Simulation summary

At the vdW-DF-cx level, ordered SnS<sub>0.5</sub>Se<sub>0.5</sub>Te (space group No. 156) shows a formation energy of -0.27 eV/atom.